Computed values

DFT-HSE06 run on monoclinic cesium trifluoromethoxide (CsCOF3) (P21/c), V_F× defect (4-fold site), supercell of 24 atoms finished: calculated largest E_g near the Fermi energy = 3.258 eV, calculated energy gap between occupied and unoccupied states = 3.258 eV, M_tot per cell = 1 μ_B, maximum spin magnetic moment on a single atom = 0.212 μ_B
DFT (LDA) run on AlAu2, (110)-oriented slab, about 8 Å thick, with magnesium in place of the outermost aluminum (remark: doubtful) finished: density of states within about 0.2 eV of the Fermi energy = 0.297 states/eV per atom
DFT-PBEsol run on trigonal tantalum disilicide (TaSi2) (P3112), W_Ta defect, substitution level 1/9 finished: density of states within about 0.4 eV of the Fermi energy = 0.304 states/eV per atom
vdW-DF3-opt2 run on tetragonal In2CuAgS4 (I-42m), (100)-oriented surface, slab thickness = 14.1 Å finished: ionisation energy = 6.05 eV
DFT-HSE06 run on Ta5B2Ge (Fmmm), Nb substituting for Ta (4-fold site), 1 in 20 finished: energy of substitution = -0.08 eV
DFT-PBEsol run on Sc3Zn7Ga2 (C2/m) finished: compression modulus = 92 GPa
DFT-r2SCAN run on Mg2SeTe (R3m), Cl substituting for Se, 1 in 16 finished: unit-cell parameter a = 4.397 Å, cell parameter along the c axis = 21.52 Å, ⟨d⟩ from the doped site to its 4 NNs = 2.765 Å, change in average atomic volume = 0.463 %
r2SCAN+SOC run on hexagonal ZnCaGe (P63/mmc), V_Ge× defect, supercell of 24 atoms finished: density of states within about 0.4 eV of the Fermi energy = 0.324 states/eV per atom
DFT-HSE06 run on rhombohedral Ga2CuPt4La (R-3m) finished: density of states within about 0.4 eV of the Fermi energy = 0.344 states/eV per atom
PET-OMat-S (machine-learned potential) run on rhombohedral Al2NiSr (R3m), (11-20)-oriented surface, slab thickness = 6.3 Å finished: E_surf = 0.89 J/m²
DFT-PBEsol run on monoclinic Al3PtCo2 (P2/m) finished: compression modulus = 196 GPa
DFT-PBEsol run on monoclinic Y2C3N6 (C2/m), Ag_Y defect, substitution level 1/6 finished: energy of substitution = 9.14 eV
PET-MAD-S 1.6 (machine-learned potential) run on tetragonal Ge3Si5 (I-42m), Al_Ge defect (site 1 of 2), substitution level 1/24 finished: energy of substitution = 0.48 eV
DFT-PBEsol run on orthorhombic SnGa2Ti5 (Fmmm), Ge_Sn defect, substitution level 1/4 finished: energy of substitution = -0.73 eV
HSEsol+SOC run on tetragonal BiGaPt2Zr2 (I-42d), (110)-oriented surface, slab thickness = 11.2 Å finished: ionisation energy = 4.06 eV
DFT (LDA) run on orthorhombic CoMgAs (Pnma), (010)-oriented surface, slab thickness = 5.9 Å (remark: doubtful: it includes the strain energy of another functional's geometry) finished: E_surf = 1.38 J/m²